Calculated properties

Compound; Space group; Theory; Remark; Formation energy per atom [eV atom⁻¹]
Ta2V2Si4As3P; I4mm; PBEsol; -; -0.56
Cs2Rb2TeSe; Imma; PBEsol; -; -1.03
PdAuIn2; Fm-3m; r2SCAN; -; -0.32
TiRhCu; I4mm; vdW-DF3-opt2; doubtful: it includes the strain energy of another functional's geometry; -0.50